At the PBEsol on HSE06 geometries level, the hafnium–hafnium complex (Hf_La–Hf_La) in hexagonal La2O3 [P-3m1] (charge +1, spin 1/2, about C1 symmetry, nucleus: La with 7 O at 2.38 to 3.04 Å, 3.48 Å from the atom with the most spin, mean of 2 alike) (remark: this charge is never the stable one; the isotropic part lacks core polarization) shows an isotropic part of the ¹³⁹La hyperfine tensor of 35.8 MHz and a ¹³⁹La dipolar hyperfine term A_dip (A∥ = A_iso + 2A_dip) of 6.20 MHz.
According to harmonic transition-state theory on RPBE//rev-vdW-DF2, HCOOH* → HCO* + OH* on (CH3)3CN-precovered Mo(110) (1.7 (CH3)3CN/nm²) (slab area 1.75 × 10⁻¹⁴ cm² per cell) (remark: any barrier to entering the layer is left out) has a decadic logarithm of the reactive sticking coefficient at 300 °C in the absence of blocking by the layer of -1.3.
According to r2SCAN+rVV10, an isolated slab with 6 metal-atom layers built from bulk P42/nmc HfO2 in the (001) orientation (Miller indices referred to a 3.6 × 3.6 × 5.2 Å cell, 1 HCl adsorbed per 25 Å² surface cell on each side) (remark: not checked against measurements; the film left that phase as it relaxed, and what it became depends on the search) has an ECoN in cation layer 1 from the surface (mean of both sides) of 5.5, an ECoN in cation layer 2 from the surface (mean of both sides) of 6.6 and an ECoN in cation layer 3 from the surface (mean of both sides) of 6.7.
At the RPBE//rev-vdW-DF2 level, Al(CH3CH(CH2)CH3)3 adsorbed on Al/Sc-terminated Al3Sc(111) precovered with 2.0 (MeCp) per nm² (slab area 2.03 × 10⁻¹⁴ cm² per cell) (remark: the same calculation in rev-vdW-DF2 missed its lab check on clean surfaces) shows an energy of adsorption (negative = exothermic) of 1.64 eV.